Calculated properties

With HSE, we obtain for a complex of a Si substitutional on Ge and a Ga substitutional on Ge in rutile GeO₂ (in its lowest form at each charge) (remark: the supercell may bias an open shell's anisotropy; not checked against measurements) a hydrostatic strain-induced shift in formation energy for charge state q = +1 at ΔV/V = -1.5%, with EF at the valence band maximum of 15 meV, a hydrostatic strain-induced shift in formation energy for charge state q = +1 at ΔV/V = +1.5%, with EF at the valence band maximum of -22 meV, a formation energy at +2% (001) biaxial strain relative to the unstrained crystal, charge state +1, Fermi level at the valence band maximum of -75 meV, a change in defect formation energy at -1% strain under uniaxial stress along [100], charge state +1, Fermi level at the VBM of -2 meV and a change in defect formation energy at +1% strain under uniaxial stress along [100], charge state +1, Fermi level at the VBM of -14 meV.
With HSE, we obtain for the S–vacancy pair in Si-I (in its lowest form at each charge) a hydrostatic strain-induced shift in formation energy for charge state q = -1 at ΔV/V = -1.5%, with EF at the valence band maximum of -192 meV, a hydrostatic strain-induced shift in formation energy for charge state q = -1 at ΔV/V = +1.5%, with EF at the valence band maximum of 161 meV and a formation energy at +1% strain under [110] uniaxial stress relative to the unstrained crystal, charge state -1, energetically most favourable orientation, Fermi level at the valence band maximum of -29 meV.
Calculations on a complex of a S substitutional on O and a S substitutional on O in monoclinic Ga₂O₃ (in its lowest form at each charge) with HSE (remark: the pair may not be bound; not checked against measurements) yield a ΔE^f (q = 0, hydrostatic, ΔV/V0 = -1.5%) of 379 meV, a ΔE^f (q = 0, hydrostatic, ΔV/V0 = +1.5%) of -368 meV, a formation energy at -2% (001) biaxial strain relative to the unstrained crystal, q = 0 of 448 meV, a formation energy at +2% (001) biaxial strain relative to the unstrained crystal, q = 0 of -421 meV, a formation energy relative to the unstrained crystal at -1% strain under [100] uniaxial stress, defect charge 0 of 0 meV and a formation energy relative to the unstrained crystal at +1% strain under [100] uniaxial stress, defect charge 0 of 0 meV.
Calculations on a complex of interstitial H and a Na substitutional on Ca in fluorite CaF₂ (in its lowest form at each charge) with HSE (remark: the supercell may bias an open shell's anisotropy; not checked against measurements) yield a hydrostatic strain-induced shift in formation energy for charge state q = +1 at ΔV/V = -1.5%, with EF at the valence band maximum of 59 meV, a hydrostatic strain-induced shift in formation energy for charge state q = +1 at ΔV/V = +1.5%, with EF at the valence band maximum of -65 meV, a ΔEf at -2% biaxial strain in the (001) plane, lowest-energy defect orientation, q = +1, EF = E_VBM of 72 meV, a ΔEf at +2% biaxial strain in the (001) plane, lowest-energy defect orientation, q = +1, EF = E_VBM of -188 meV, a formation energy at -1% strain under [110] uniaxial stress relative to the unstrained crystal, charge state +1, energetically most favourable orientation, Fermi level at the valence band maximum of 6 meV and a formation energy at +1% strain under [110] uniaxial stress relative to the unstrained crystal, charge state +1, energetically most favourable orientation, Fermi level at the valence band maximum of -50 meV.
With HSE, we obtain for a complex of a Sr substitutional on Hf and a Sc substitutional on Hf in HfO₂ (Pca2₁, orthorhombic) (in its lowest form at each charge) (remark: the pair may not be bound; not checked against measurements) a hydrostatic strain-induced shift in formation energy for charge state q = -3 at ΔV/V = -1.5%, with EF at the valence band maximum of 353 meV, a hydrostatic strain-induced shift in formation energy for charge state q = -3 at ΔV/V = +1.5%, with EF at the valence band maximum of -337 meV, a formation energy at -2% (001) biaxial strain relative to the unstrained crystal, charge state -3, Fermi level at the valence band maximum of 503 meV, a formation energy at +2% (001) biaxial strain relative to the unstrained crystal, charge state -3, Fermi level at the valence band maximum of -562 meV, a change in defect formation energy at -1% strain under uniaxial stress along [100], charge state -3, Fermi level at the VBM of 21 meV and a change in defect formation energy at +1% strain under uniaxial stress along [100], charge state -3, Fermi level at the VBM of -25 meV.
Calculations on a complex of a Zr substitutional on Y and a Ca substitutional on Y in cubic Y₂O₃ (Ia3̄, cubic) (in its lowest form at each charge) with HSE (remark: not checked against measurements) yield a ΔE^f (q = 0, hydrostatic, ΔV/V0 = -1.5%) of -74 meV, a ΔE^f (q = 0, hydrostatic, ΔV/V0 = +1.5%) of 69 meV, a ΔEf at -2% biaxial strain in the (001) plane, lowest-energy defect orientation, q = 0 of -122 meV, a ΔEf at +2% biaxial strain in the (001) plane, lowest-energy defect orientation, q = 0 of 76 meV, an E_form(ε = -1%) − E_form(ε = 0), uniaxial σ ∥ [110], q = 0, lowest-energy orientation of -37 meV and an E_form(ε = +1%) − E_form(ε = 0), uniaxial σ ∥ [110], q = 0, lowest-energy orientation of 2 meV.
With RPBE, we obtain for Y on Co's site in Co (Fm-3m) (remark: this method missed its lab check) a ΔE^f (hydrostatic, ΔV/V0 = -1.5%) of 265 meV, a ΔE^f (hydrostatic, ΔV/V0 = +1.5%) of -260 meV, a strain-induced change in formation energy, (111) biaxial strain of -2% of 510 meV, a strain-induced change in formation energy, (111) biaxial strain of +2% of -507 meV, a formation energy change ΔE_form (uniaxial stress ∥ [100], -1% strain) of 47 meV and a formation energy change ΔE_form (uniaxial stress ∥ [100], +1% strain) of -48 meV.
With HSE, we obtain for a complex of interstitial H and a La substitutional on Hf in HfSiO₄ (I4₁/amd, tetragonal) (in its lowest form at each charge) (remark: not checked against measurements) a ΔE^f (q = 0, hydrostatic, ΔV/V0 = -1.5%) of 422 meV, a ΔE^f (q = 0, hydrostatic, ΔV/V0 = +1.5%) of -414 meV, a formation energy at -2% (001) biaxial strain relative to the unstrained crystal, q = 0 of 852 meV, a formation energy at +2% (001) biaxial strain relative to the unstrained crystal, q = 0 of -771 meV, an E_form(ε = -1%) − E_form(ε = 0), uniaxial σ ∥ [100], q = 0, lowest-energy orientation of 162 meV and an E_form(ε = +1%) − E_form(ε = 0), uniaxial σ ∥ [100], q = 0, lowest-energy orientation of -228 meV.
With HSE, we obtain for a complex of a Zr substitutional on Sc and a Zr substitutional on Sc in cubic Sc₂O₃ (Ia3̄, cubic) (in its lowest form at each charge) (remark: not checked against measurements) a ΔE^f (q = 0, hydrostatic, ΔV/V0 = -1.5%) of 102 meV, a ΔE^f (q = 0, hydrostatic, ΔV/V0 = +1.5%) of -98 meV, a ΔEf at -2% biaxial strain in the (001) plane, lowest-energy defect orientation, q = 0 of 147 meV, a ΔEf at +2% biaxial strain in the (001) plane, lowest-energy defect orientation, q = 0 of -150 meV, an E_form(ε = -1%) − E_form(ε = 0), uniaxial σ ∥ [110], q = 0, lowest-energy orientation of 14 meV and an E_form(ε = +1%) − E_form(ε = 0), uniaxial σ ∥ [110], q = 0, lowest-energy orientation of -49 meV.
With HSE, we obtain for Mn on Ga's site next to interstitial Li in wurtzite GaN (P63mc) (in its lowest form at each charge) (remark: not checked against measurements) a hydrostatic strain-induced shift in formation energy for charge state q = +1 at ΔV/V = -1.5%, with EF at the valence band maximum of 112 meV, a hydrostatic strain-induced shift in formation energy for charge state q = +1 at ΔV/V = +1.5%, with EF at the valence band maximum of -111 meV, a formation energy at -2% (001) biaxial strain relative to the unstrained crystal, charge state +1, Fermi level at the valence band maximum of 272 meV, a formation energy at +2% (001) biaxial strain relative to the unstrained crystal, charge state +1, Fermi level at the valence band maximum of -210 meV, a formation energy at -1% strain under [100] uniaxial stress relative to the unstrained crystal, charge state +1, energetically most favourable orientation, Fermi level at the valence band maximum of 50 meV and a formation energy at +1% strain under [100] uniaxial stress relative to the unstrained crystal, charge state +1, energetically most favourable orientation, Fermi level at the valence band maximum of -55 meV.
Calculations on a complex of a N substitutional on O and a N substitutional on O in zircon (ZrSiO₄) (in its lowest form at each charge) with HSE (remark: not checked against measurements) yield a ΔE^f (q = 0, hydrostatic, ΔV/V0 = -1.5%) of 33 meV, a ΔE^f (q = 0, hydrostatic, ΔV/V0 = +1.5%) of -45 meV, a formation energy at -2% (001) biaxial strain relative to the unstrained crystal, q = 0 of -75 meV, a formation energy at +2% (001) biaxial strain relative to the unstrained crystal, q = 0 of 28 meV, an E_form(ε = -1%) − E_form(ε = 0), uniaxial σ ∥ [100], q = 0, lowest-energy orientation of -43 meV and an E_form(ε = +1%) − E_form(ε = 0), uniaxial σ ∥ [100], q = 0, lowest-energy orientation of -15 meV.
Calculations on a complex of a Se substitutional on P and a Cd substitutional on In in zinc-blende InP (in its lowest form at each charge) with HSE yield a ΔE^f (q = 0, hydrostatic, ΔV/V0 = -1.5%) of 44 meV, a ΔE^f (q = 0, hydrostatic, ΔV/V0 = +1.5%) of -44 meV, a ΔEf at -2% biaxial strain in the (001) plane, lowest-energy defect orientation, q = 0 of 47 meV, a ΔEf at +2% biaxial strain in the (001) plane, lowest-energy defect orientation, q = 0 of -62 meV, an E_form(ε = -1%) − E_form(ε = 0), uniaxial σ ∥ [110], q = 0, lowest-energy orientation of 11 meV and an E_form(ε = +1%) − E_form(ε = 0), uniaxial σ ∥ [110], q = 0, lowest-energy orientation of -16 meV.
Calculations on a complex of a Ga substitutional on Si and an As substitutional on Si in α-quartz SiO₂ (P3₂21, trigonal) (in its lowest form at each charge) with HSE (remark: the supercell may bias an open shell's anisotropy; not checked against measurements) yield a hydrostatic strain-induced shift in formation energy for charge state q = +1 at ΔV/V = -1.5%, with EF at the valence band maximum of 4 meV, a hydrostatic strain-induced shift in formation energy for charge state q = +1 at ΔV/V = +1.5%, with EF at the valence band maximum of 3 meV, a formation energy at -2% (001) biaxial strain relative to the unstrained crystal, charge state +1, Fermi level at the valence band maximum of -30 meV, a formation energy at +2% (001) biaxial strain relative to the unstrained crystal, charge state +1, Fermi level at the valence band maximum of 40 meV, a formation energy at -1% strain under [100] uniaxial stress relative to the unstrained crystal, charge state +1, energetically most favourable orientation, Fermi level at the valence band maximum of -24 meV and a formation energy at +1% strain under [100] uniaxial stress relative to the unstrained crystal, charge state +1, energetically most favourable orientation, Fermi level at the valence band maximum of 4 meV.
Calculations on a Pd substitutional on Ga in cubic GaAs (in its lowest form at each charge) with HSE (remark: the spin is unsure) yield a hydrostatic strain-induced shift in formation energy for charge state q = -1 at ΔV/V = -1.5%, with EF at the valence band maximum of 0 meV, a hydrostatic strain-induced shift in formation energy for charge state q = -1 at ΔV/V = +1.5%, with EF at the valence band maximum of -1 meV, a ΔEf at -2% biaxial strain in the (001) plane, lowest-energy defect orientation, q = -1, EF = E_VBM of -197 meV, a ΔEf at +2% biaxial strain in the (001) plane, lowest-energy defect orientation, q = -1, EF = E_VBM of -219 meV, a formation energy at -1% strain under [110] uniaxial stress relative to the unstrained crystal, charge state -1, energetically most favourable orientation, Fermi level at the valence band maximum of -83 meV and a formation energy at +1% strain under [110] uniaxial stress relative to the unstrained crystal, charge state -1, energetically most favourable orientation, Fermi level at the valence band maximum of -93 meV.
With HSE, we obtain for Mg on Ga's site next to a vacancy of P in zinc-blende GaP (F-43m) (in its lowest form at each charge) (remark: not checked against measurements) a ΔE^f (q = 0, hydrostatic, ΔV/V0 = -1.5%) of -63 meV, a ΔE^f (q = 0, hydrostatic, ΔV/V0 = +1.5%) of 43 meV, a ΔEf at -2% biaxial strain in the (001) plane, lowest-energy defect orientation, q = 0 of -181 meV, a ΔEf at +2% biaxial strain in the (001) plane, lowest-energy defect orientation, q = 0 of 13 meV, an E_form(ε = -1%) − E_form(ε = 0), uniaxial σ ∥ [110], q = 0, lowest-energy orientation of -56 meV and an E_form(ε = +1%) − E_form(ε = 0), uniaxial σ ∥ [110], q = 0, lowest-energy orientation of -8 meV.
With HSE, we obtain for a complex of a N substitutional on O and a Mg substitutional on Al in rhombohedral LaAlO₃ (in its lowest form at each charge) (remark: rough, as the host's stress is far from linear; not checked against measurements) a hydrostatic strain-induced shift in formation energy for charge state q = +4 at ΔV/V = -1.5%, with EF at the valence band maximum of 403 meV, a hydrostatic strain-induced shift in formation energy for charge state q = +4 at ΔV/V = +1.5%, with EF at the valence band maximum of -410 meV, a formation energy at +2% (001) biaxial strain relative to the unstrained crystal, charge state +4, Fermi level at the valence band maximum of -404 meV, a formation energy at -1% strain under [100] uniaxial stress relative to the unstrained crystal, charge state +4, energetically most favourable orientation, Fermi level at the valence band maximum of 235 meV and a formation energy at +1% strain under [100] uniaxial stress relative to the unstrained crystal, charge state +4, energetically most favourable orientation, Fermi level at the valence band maximum of -20 meV.
With HSE, we obtain for a complex of a Zr substitutional on Al and a Zr substitutional on Al in wurtzite AlN (P6₃mc, hexagonal) (in its lowest form at each charge) (remark: the spin is unsure; not checked against measurements) a ΔE^f (q = 0, hydrostatic, ΔV/V0 = -1.5%) of 359 meV, a ΔE^f (q = 0, hydrostatic, ΔV/V0 = +1.5%) of -349 meV, a formation energy at -2% (001) biaxial strain relative to the unstrained crystal, q = 0 of 1098 meV, a formation energy at +2% (001) biaxial strain relative to the unstrained crystal, q = 0 of -1067 meV, an E_form(ε = -1%) − E_form(ε = 0), uniaxial σ ∥ [100], q = 0, lowest-energy orientation of 188 meV and an E_form(ε = +1%) − E_form(ε = 0), uniaxial σ ∥ [100], q = 0, lowest-energy orientation of -200 meV.
With HSE, we obtain for a complex of substitutional In and substitutional As in diamond-cubic Ge (in its lowest form at each charge) a ΔE^f (q = 0, hydrostatic, ΔV/V0 = -1.5%) of 81 meV, a ΔE^f (q = 0, hydrostatic, ΔV/V0 = +1.5%) of -78 meV, a ΔEf at -2% biaxial strain in the (001) plane, lowest-energy defect orientation, q = 0 of 136 meV, a ΔEf at +2% biaxial strain in the (001) plane, lowest-energy defect orientation, q = 0 of -140 meV, an E_form(ε = -1%) − E_form(ε = 0), uniaxial σ ∥ [110], q = 0, lowest-energy orientation of 32 meV and an E_form(ε = +1%) − E_form(ε = 0), uniaxial σ ∥ [110], q = 0, lowest-energy orientation of -36 meV.
Calculations on a complex of a Sn substitutional on Zn and a N substitutional on O in wurtzite ZnO (P6₃mc, hexagonal) (in its lowest form at each charge) with HSE (remark: not checked against measurements) yield a hydrostatic strain-induced shift in formation energy for charge state q = +1 at ΔV/V = -1.5%, with EF at the valence band maximum of 127 meV, a hydrostatic strain-induced shift in formation energy for charge state q = +1 at ΔV/V = +1.5%, with EF at the valence band maximum of -123 meV, a formation energy at -2% (001) biaxial strain relative to the unstrained crystal, charge state +1, Fermi level at the valence band maximum of 220 meV, a formation energy at +2% (001) biaxial strain relative to the unstrained crystal, charge state +1, Fermi level at the valence band maximum of -221 meV, a formation energy at -1% strain under [100] uniaxial stress relative to the unstrained crystal, charge state +1, energetically most favourable orientation, Fermi level at the valence band maximum of 46 meV and a formation energy at +1% strain under [100] uniaxial stress relative to the unstrained crystal, charge state +1, energetically most favourable orientation, Fermi level at the valence band maximum of -16 meV.